Calculated properties

Compound; Space group; Case; Functional; Remark; Result
4H-SiC; P63mc; Sc on Si's site next to Sc on Si's site, 4H polytype, charge -1, spin 1/2, on the quasi-cubic site of Si and the quasi-cubic site of Si, about C1 symmetry, nucleus: C with 4 Si at 1.87 to 1.90 Å, 2.92 Å from the atom with the most spin; HSE06; -; "isotropic ¹³C hyperfine coupling a 11.2 MHz; axial ¹³C hyperfine coupling b (A∥ = a + 2b) 3.10 MHz; net spin on the atom (in its Voronoi cell) 0.026 electrons; net s spin on the atom (in its PAW sphere) 0.002 electrons; net p spin on the atom (in its PAW sphere) 0.015 electrons"
C; Fd-3m; Ge on C's site next to a vacancy of C, charge -1, spin 1/2, about C2h symmetry, nucleus: C with 4 C at 1.53 to 1.56 Å, 1.53 Å from the atom with the most spin, mean of 4 alike; HSE06; -; "isotropic ¹³C hyperfine coupling a -6.89 MHz; axial ¹³C hyperfine coupling b (A∥ = a + 2b) 0.52 MHz; net spin on the atom (in its Voronoi cell) -0.001 electrons; net s spin on the atom (in its PAW sphere) -0.001 electrons; net p spin on the atom (in its PAW sphere) -0.003 electrons"
c-BN; -; (C_N–V_B) defect complex, charge 0, spin 1, about C3v symmetry, nucleus: C with 3 B at 1.56 Å, part of the defect, 2.78 Å from the atom with the most spin; DD-PBE0 on HSE06 geometries; -; "isotropic ¹³C hyperfine coupling a -1.60 MHz; axial ¹³C hyperfine coupling b (A∥ = a + 2b) -4.10 MHz; net spin on the atom (in its Voronoi cell) -0.081 electrons"
alpha-Al2O3; R-3c; C on Al's site next to C on O's site, charge 0, spin 1/2, about C1 symmetry, nucleus: C with 1 C at 1.34 Å and 2 O at 1.36 to 1.37 Å, part of the defect, 1.34 Å from the atom with the most spin; r2SCAN on HSE06 geometries; in a test radical the isotropic part was over 25% off the all-electron value; "isotropic ¹³C hyperfine coupling a -42.9 MHz; axial ¹³C hyperfine coupling b (A∥ = a + 2b) -4.54 MHz"